We ran rev-vdW-DF2 on TiMoSe4 (P-6m2) and found that its mass density is 6.023 g/cm³, its mean nearest-neighbour (NN) spacing is 2.553 Å, its lattice parameter a is 3.383 Å, its length of lattice vector c is 12.79 Å and its average distance d_avg from Se to the 3 nearest atoms is 2.553 Å.
We ran PBEsol on hexagonal InAlO3 (#194) and found that its mass density is 5.757 g/cm³, its mean nearest-neighbour (NN) spacing is 1.943 Å, its lattice parameter a is 3.258 Å, its length of lattice vector c is 11.91 Å and its average distance d_avg from Al to the 5 nearest atoms is 1.885 Å.
When trigonal Cs2V2I3Br3 (#164) (superlattice period 2 + 2) is calculated with r²SCAN (remark: not the ground state), the mass density is 4.421 g/cm³, the mean nearest-neighbour (NN) spacing is 2.990 Å, the lattice parameter a is 7.993 Å, the length of lattice vector c is 13.42 Å, the average distance d_avg from Br to the 2 nearest atoms is 2.664 Å and the average distance d_avg from I to the 2 nearest atoms is 2.850 Å.
We ran PBE on tetragonal TaTiCo4Al2 (#123) (superlattice period 1 + 1) and found that its mass density is 8.520 g/cm³, its mean nearest-neighbour (NN) spacing is 2.505 Å, its lattice parameter a is 2.874 Å, its length of lattice vector c is 12.24 Å, its average distance d_avg from Ti to the 8 nearest atoms is 2.489 Å and its average distance d_avg from Ta to the 8 nearest atoms is 2.687 Å.
We ran PBE on rock-salt HfC (Fm-3m) and found that its mass density is 12.61 g/cm³, its mean nearest-neighbour (NN) spacing is 2.323 Å, its lattice parameter a is 4.647 Å and its average distance d_avg from C to the 6 nearest atoms is 2.323 Å. Measurements on it find a density of 12.67 g/cm³ (rock salt, theoretical density) and a = 4.648 Å (B1).
We ran LDA on rhombohedral NaLiTaNbO6 (#146) (superlattice period 2 + 2) and found that its mass density is 6.051 g/cm³, its mean nearest-neighbour (NN) spacing is 1.963 Å, its lattice parameter a is 5.275 Å, its length of lattice vector c is 27.32 Å, its average distance d_avg from Nb to the 6 nearest atoms is 1.977 Å and its average distance d_avg from Ta to the 6 nearest atoms is 1.980 Å.
When trigonal In2MnAlO6 (#164) (superlattice period 2 + 2) is calculated with PBEsol, the mass density is 6.017 g/cm³, the mean nearest-neighbour (NN) spacing is 1.960 Å, the lattice parameter a is 3.315 Å, the length of lattice vector c is 23.64 Å, the average distance d_avg from Mn to the 5 nearest atoms is 1.921 Å and the average distance d_avg from Al to the 5 nearest atoms is 1.900 Å.
We ran PBEsol on tetragonal Sr2ZrTiO6 (#123) (superlattice period 1 + 1) and found that its mass density is 5.240 g/cm³, its mean nearest-neighbour (NN) spacing is 2.132 Å, its lattice parameter a is 4.032 Å, its length of lattice vector c is 7.997 Å, its average distance d_avg from Ti to the 6 nearest atoms is 1.979 Å and its average distance d_avg from Zr to the 6 nearest atoms is 2.042 Å.
When ErThAu2 (Pmma) (1 + 1 superlattice) is calculated with PBEsol, the mass density is 13.50 g/cm³, the mean nearest-neighbour (NN) spacing is 2.993 Å, the lattice parameter a is 4.630 Å, the b lattice parameter is 3.819 Å, the length of lattice vector c is 11.04 Å and the average distance d_avg from Th to the 7 nearest atoms is 3.099 Å.
We ran r²SCAN on orthorhombic Ti2TaNbCu2Ru2 (#25) (superlattice period 2 + 2) and found that its mass density is 9.725 g/cm³, its mean nearest-neighbour (NN) spacing is 2.646 Å, its lattice parameter a is 4.385 Å, its b lattice parameter is 6.227 Å, its length of lattice vector c is 8.739 Å and its average distance d_avg from Ru to the 8 nearest atoms is 2.696 Å.
We ran PBEsol on orthorhombic Zn2Cd2S2TeSe (#42) (superlattice period 1 + 1) and found that its mass density is 5.245 g/cm³, its mean nearest-neighbour (NN) spacing is 2.453 Å, its lattice parameter a is 8.132 Å, its b lattice parameter is 8.294 Å, its length of lattice vector c is 11.76 Å and its average distance d_avg from Cd to the 4 nearest atoms is 2.613 Å.
We ran LDA on triclinic Li4TeSeO6 (#1) (superlattice period 1 + 1) and found that its mass density is 4.047 g/cm³, its mean nearest-neighbour (NN) spacing is 1.843 Å, its lattice parameter a is 5.207 Å, its b lattice parameter is 5.337 Å, its length of lattice vector c is 6.064 Å and its average distance d_avg from Te to the 3 nearest atoms is 1.894 Å.
When orthorhombic ZrNbCN (#25) (superlattice period 4 + 4) is calculated with PBE, the mass density is 7.404 g/cm³, the mean nearest-neighbour (NN) spacing is 2.256 Å, the lattice parameter a is 3.219 Å, the b lattice parameter is 4.536 Å, the length of lattice vector c is 12.91 Å and the average distance d_avg from N to the 6 nearest atoms is 2.278 Å.
We ran r²SCAN on monoclinic Hf2TiSnC2O2 (#6) (superlattice period 1 + 1) and found that its mass density is 7.996 g/cm³, its mean nearest-neighbour (NN) spacing is 2.105 Å, its lattice parameter a is 6.058 Å, its b lattice parameter is 3.198 Å, its length of lattice vector c is 6.335 Å and its β (conventional cell) is 101.2 °.
We ran PBEsol on trigonal GaAlBiSb (#156) (superlattice period 1 + 1) and found that its mass density is 5.856 g/cm³, its mean nearest-neighbour (NN) spacing is 2.690 Å, its lattice parameter a is 4.394 Å, its length of lattice vector c is 7.250 Å, its average distance d_avg from Bi to the 4 nearest atoms is 2.720 Å and its average distance d_avg from Sb to the 4 nearest atoms is 2.681 Å.
When orthorhombic TaNbCN (#25) (superlattice period 3 + 3) is calculated with PBE, the mass density is 11.07 g/cm³, the mean nearest-neighbour (NN) spacing is 2.245 Å, the lattice parameter a is 2.875 Å, the b lattice parameter is 3.010 Å, the length of lattice vector c is 15.59 Å and the average distance d_avg from Nb to the 6 nearest atoms is 2.254 Å.